Simulation summary

Formula; Space group; Method; Result
Ca2LaTaO6; Pc, No. 7; DFT (r2SCAN); "number of electrons in occupied 2p states per O atom 5.0; VBM-referenced center of mass of the occupied O 2p partial DOS -1.63 eV"
Ni5Ga; C2/m; DFT (r2SCAN); "number of electrons in occupied 3d states per Ni atom 8.8; barycentre of the filled part of the Ni 3d band referenced to the Fermi energy -2.09 eV; number of electrons in occupied 4s states per Ga atom 1.3; barycentre of the filled part of the Ga 4s band referenced to the Fermi energy -7.84 eV; number of electrons in occupied 4p states per Ga atom 2.7; barycentre of the filled part of the Ga 4p band referenced to the Fermi energy -4.38 eV"
TaFe2Ru; F-43m, No. 216; DFT (r2SCAN); "number of electrons in occupied 5d states per Ta atom 4.0; barycentre of the filled part of the Ta 5d band referenced to the Fermi energy -3.19 eV; number of electrons in occupied 3d states per Fe atom 6.7; barycentre of the filled part of the Fe 3d band referenced to the Fermi energy -2.79 eV; number of electrons in occupied 4d states per Ru atom 7.4; barycentre of the filled part of the Ru 4d band referenced to the Fermi energy -3.17 eV"
La2CuIrO6; C2/m, No. 12; r2SCAN+U; "number of electrons in occupied 5d states per Ir atom 6.6; VBM-referenced center of mass of the occupied Ir 5d partial DOS -3.44 eV; number of electrons in occupied 2p states per O atom 4.9; VBM-referenced center of mass of the occupied O 2p partial DOS -3.71 eV"
AgAu2Bi; P4/mmm, No. 123; DFT (r2SCAN); "number of electrons in occupied 4d states per Ag atom 9.9; barycentre of the filled part of the Ag 4d band referenced to the Fermi energy -4.75 eV; number of electrons in occupied 5d states per Au atom 9.7; barycentre of the filled part of the Au 5d band referenced to the Fermi energy -4.40 eV; number of electrons in occupied 6s states per Bi atom 1.9; barycentre of the filled part of the Bi 6s band referenced to the Fermi energy -11.07 eV"
Y2RhPt3Ga4; P-4m2, No. 115; DFT (r2SCAN); "number of electrons in occupied 4d states per Y atom 1.8; barycentre of the filled part of the Y 4d band referenced to the Fermi energy -2.77 eV; number of electrons in occupied 4d states per Rh atom 8.4; barycentre of the filled part of the Rh 4d band referenced to the Fermi energy -2.52 eV; number of electrons in occupied 5d states per Pt atom 8.9; barycentre of the filled part of the Pt 5d band referenced to the Fermi energy -3.82 eV"
Pt3B; P2221; DFT (r2SCAN); "number of electrons in occupied 5d states per Pt atom 8.9; barycentre of the filled part of the Pt 5d band referenced to the Fermi energy -3.53 eV; number of electrons in occupied 2p states per B atom 2.5; barycentre of the filled part of the B 2p band referenced to the Fermi energy -5.43 eV"
Y2Ni4PdGa3; P-4m2, No. 115; DFT (r2SCAN); "number of electrons in occupied 4d states per Y atom 2.1; barycentre of the filled part of the Y 4d band referenced to the Fermi energy -2.60 eV; number of electrons in occupied 3d states per Ni atom 8.9; barycentre of the filled part of the Ni 3d band referenced to the Fermi energy -1.91 eV; number of electrons in occupied 4d states per Pd atom 9.3; barycentre of the filled part of the Pd 4d band referenced to the Fermi energy -3.50 eV"